First-principles data

r2SCAN run on Cr5Si (Cmmm) finished: magnetic moment per atom = 0.0 μB per atom
r2SCAN run on GaCoFe3 (R-3m) finished: magnetic moment per atom = 1.8 μB per atom
r2SCAN run on In3Rh4Sc (I4/mmm) finished: magnetic moment per atom = 0.0 μB per atom
r2SCAN run on Cr10SrO15 (Cmce) finished: magnetic moment per atom = 0.0 μB per atom
r2SCAN+rVV10 run on Ni2ZrSrAs2 (P6_3/mmc) finished: magnetic moment per atom = 0.0 μB per atom
r2SCAN run on Co6Si2B (P-62m) finished: magnetic moment per atom = 0.0 μB per atom
r2SCAN+rVV10 run on CoH6C4O6 (P2_1/c) finished: magnetic moment per atom = 0.0 μB per atom
r2SCAN run on NdTh (R-3m) (remark: 4f moments left out) finished: magnetic moment per atom = 0.0 μB per atom